Ir₂RuSi₆ (No. 164) by rSCAN → average DOS within approximately ±0.2 eV of the Fermi level 0.449 states/eV per atom
ordered Hf₀.₂Zr₀.₄Ti₀.₄N (No. 160), ε_biax = +0.8% in the (0001) plane by r2SCAN → average DOS within approximately ±0.2 eV of the Fermi level 0.357 states/eV per atom, E(ε) − E(0) 2.160 meV/atom, direction-averaged in-plane stress σ_ip (positive for tension) 3.860 GPa
Li₂MgSn (No. 123) by PBE → average DOS within approximately ±0.2 eV of the Fermi level 0.268 states/eV per atom, G_VRH 20.25 GPa, isotropic Young's modulus in the Voigt–Reuss–Hill (VRH) scheme 50.29 GPa, stiffness matrix element C11 74.43 GPa, stiffness matrix element C12 -2.94 GPa, stiffness matrix element C13 28.29 GPa
ordered YCI₀.₅Br₀.₅, two-dimensional crystal by PBE (remark: doubtful: the k-mesh, or the interpolation on it, may be too coarse) → average DOS within approximately ±0.2 eV of the Fermi level 0.307 states/eV per atom
MnP-type GePt (No. 62), ε_biax = +1.6% in the (001) plane by r2SCAN+rVV10 → average DOS within approximately ±0.2 eV of the Fermi level 0.228 states/eV per atom
Ru3Mo2NiCu2 (C222) by PBE → average DOS within approximately ±0.2 eV of the Fermi level 0.974 states/eV per atom
ClHNi₄ (No. 10) by PBEsol → average DOS within approximately ±0.2 eV of the Fermi level 1.240 states/eV per atom, spin polarization P close to the Fermi level -57.19 %, maximum atom-resolved spin moment 0.517 μ_B
InGaPSb (R3m), +1.5% uniaxial strain along [0001] by PBE+D3(BJ) → average DOS within approximately ±0.2 eV of the Fermi level 0.163 states/eV per atom, average Fermi velocity 3.875 10⁵ m/s